Simulation summary

tetragonal Fe5Te4 in P4mm, (111) surface by r²SCAN → surface formation energy 0.47 J m⁻²
GaSb3O6 in P21 by r2SCAN+rVV10 → calculated density 5.53 g cm⁻³, E_hull (compound itself excluded from the hull) 73 meV atom⁻¹, E_coh 4.40 eV per atom
monoclinic In2Rb2TeS3 in C2/c by r2SCAN+rVV10 → magnetic moment per atom 0.00 μB/atom
SrThP2 in R-3m by r2SCAN+rVV10 → lowest zone-centre optical mode frequency 97 cm^-1, highest zone-centre phonon wavenumber with the longitudinal-optical (LO) correction 301 cm^-1, average polar-mode frequency ⟨ω⟩ 176 cm^-1
tetragonal AlInAuCuTe4 in I-4, temperature: 600, bands: hse06, carriers: electrons, doping: 19 by AMSET without the carriers' screening of phonons (r2SCAN's bands fitted to HSE06's, with spin-orbit coupling) → intrinsic electron–polar-phonon scattering rate at 600 K 31.4 per ps, n-type Seebeck coefficient S (10¹⁹ cm⁻³, 600 K, AMSET) -177 uV/K
orthorhombic SnAlMoNb4Ti in Pmm2 by r²SCAN → magnetic moment per atom 0.00 μB/atom
ZrTiV2O6 in R3 by r2SCAN+U with independent particles and r2SCAN+U's gap, at long wavelengths → static birefringence Δn (IPA) 0.073, n(0) (IPA) 2.72
rhombohedral SnPt2SiSe2 in R3, temperature: 900, bands: hse06, carriers: holes, doping: 19 by r2SCAN's bands fitted to HSE06's (with spin-orbit coupling) → energy gap E_g of the band structure used, at the HSE06+SOC level 1.05 eV